Q: What does GGA-PBEsol give for CaSrNF (R3m)?
A: The formation energy from the elements is -2.02 eV/atom.

Task: estimate the r²SCAN result for HfTi₃Si₄ (Pmmm).
Answer: formation energy from the elements -0.49 eV/atom